Simulation summary

Crystal & Space group & Case & Theory & Result & observed \\
\hline
As2TeSe2 & P2_1/c & neutral selenium vacancy, at the Se-rich extreme & r2SCAN & defect formation energy 0.9 eV & - \\
Hf2Ni & I4/mcm & - & LDA & mass density 13.81 g/cm3; decomposition energy ΔEd (compound minus competing phases) -13 meV per atom; total density of states (TDOS) at EF 0.96 per eV per atom & - \\
Ir32PtIn15B32 (021) & C2/m & - & r2SCAN & surface energy γ 1.7 J/m^2 & - \\
HfP (30-31) & P-6m2 & - & r2SCAN+rVV10 & surface energy γ 1.9 J/m^2 & - \\
CsYCdTe3 & Cmcm & (010) surface & r2SCAN & E_vac − E_VBM 2.9 eV & - \\
hafnon (HfSiO4) & - & neutral hafnium vacancy & r2SCAN & change in net spin moment caused by a single vacancy 2 Bohr magnetons & - \\
Sc2Ru12P7 & P-6 & - & r2SCAN & average volume per atom 14 Å3/atom & - \\
Ga2AlAsTe3 & Cm & - & r2SCAN & average volume per atom 29 Å3/atom & - \\
In7AlSb8 & F-43m & phosphorus interstitial & the study of a defect (r2SCAN+rVV10, against HSE06's band edges) & mid-gap defect formation energy in the most favourable chemical-potential limit 3.53 eV; interstitial formation energy at mid-gap (elemental reference) 2.56 eV & - \\
Ba4Ta2O9 & P63/m & - & r2SCAN+rVV10 & mass density 6.69 g/cm3; decomposition energy ΔEd (compound minus competing phases) 0 meV per atom; cohesive energy per atom 6.70 eV atom⁻¹ & - \\
Ca2NbO4Br & Pbcm & - & r2SCAN & electronic contribution to the dielectric constant from r2SCAN 3.50 & - \\
LaMn2Ge2 & I4/mmm & - & r2SCAN & specific surface energy of the easiest face in its most favourable termination 0.92 J/m^2; work function of the most stable termination of the lowest-energy surface 3.98 eV & - \\
Cs2K2TeO5 & P4_2/mnm & phosphorus interstitial & r2SCAN & ΔV on adding one P atom 53.1 Å^3; ΔM_tot of the cell on adding one P atom 1 Bohr magnetons & - \\
Pb2TeS & R-3m & - & r2SCAN & average volume per atom 31 Å3/atom & - \\
Ta2WGa2 (211) & P4/mbm & - & r2SCAN & surface energy γ 2.2 J/m^2 & - \\
Cr2O(PO4) & C2/c & - & r2SCAN+U+rVV10 & modulus of rigidity (G) 80 GPa; Young's modulus E 207 GPa & - \\
Ag2CdSiTe2S2 & C2 & - & r2SCAN & mass density 5.32 g/cm3; decomposition energy ΔEd (compound minus competing phases) 91 meV per atom; cohesive energy per atom 3.11 eV atom⁻¹ & - \\
Ti3RuO8 & Immm & - & r2SCAN & heat of formation -2.7 eV atom⁻¹ & - \\
Cu8ScGa7O16 (130) & C2/m & - & r2SCAN & surface energy γ 1.0 J/m^2 & - \\
ThFeAl4 & Pmma & - & r2SCAN & calculated Eg 0.0 eV & - \\
Ag2WO4 & P-1 & - & r2SCAN & mass density 7.66 g/cm3; decomposition energy ΔEd (compound minus competing phases) -12 meV per atom; cohesive energy per atom 5.00 eV atom⁻¹ & Ag2WO4 (high-temperature, Pnn2): density 7.88 g/cm³ \\
Bi4Mn3ScO12 & C2 & - & HSE06 & heat of formation -1.7 eV atom⁻¹ & - \\
Cu8Zn3 & C2/m & - & r2SCAN+rVV10 & heat of formation -0.1 eV atom⁻¹ & - \\
La3YO6 & R-3 & - & a learned potential, on slabs that it relaxed and DFT didn't & average surface energy of the equilibrium crystal shape from slabs relaxed with a machine-learned potential rather than DFT 1.24 J/m^2; relative area of the predominant {hkl} family on the equilibrium crystal shape (ECS), from MLIP-optimized slabs without DFT reoptimization 27 %; flatness of the Wulff polyhedron based on surface slabs relaxed only with a machine-learned force field 1.06; elongation of the Wulff polyhedron based on surface slabs relaxed by a machine-learned force field instead of DFT 1; sphericity of the equilibrium crystal shape from slabs relaxed with a machine-learning potential rather than DFT 0.94 & - \\
Hf6Al2N & Fm-3m & isolated Fe solute atom & r2SCAN & solution energy of Fe 0.44 eV; Fe dissolution enthalpy under solute-saturated conditions 0.81 eV; ΔV per Fe atom -2.0 Å^3 & - \\
AgMnF5 & C2/c & - & r2SCAN & elongation of the equilibrium crystal shape 1.04; flatness of the Wulff polyhedron 1.06; Wulff area fraction of the main facet family 29 %; average surface energy γ_avg of the Wulff particle 0.306 J/m^2; formation energy of a 5 nm nanoparticle -2.223 eV atom⁻¹ & - \\
β-CdIn2Se4 & I-4 & - & r2SCAN+rVV10 & B0 33 GPa & - \\
Nb2Co3Si & P6_3/mmc & compare: elements & RPBE & V0 (RPBE) 13.07 Å3/atom; ΔEf (RPBE) -0.434 eV atom⁻¹; maximum atomic moment m_max at the RPBE level 0.00 Bohr magnetons & - \\
CaFeO2 & P-42_1m & - & HSE06 & net spin moment 0.0 Bohr magnetons per atom & - \\
ZrFeAl & Imma & - & r2SCAN & calculated Eg 0.0 eV & - \\
Ag2HgGeTe3Se & Cm & - & HSE06+D3 & calculated Eg 0.6 eV & - \\
Sr2NdRuO6 & C2/m & - & r2SCAN+rVV10 & interband spacing to the next-higher band at the electron band edge 0.45 eV; smallest separation ΔE_min to the next band for near-edge hole states 0.08 eV; smallest principal effective mass of holes 3.19 m0; highest hole effective mass in any crystal direction 6.87 m0; abs(Ev↑ − Ev↓) 0.00 eV; vertical energy spacing from the valence band edge to the next band below 0.24 eV & - \\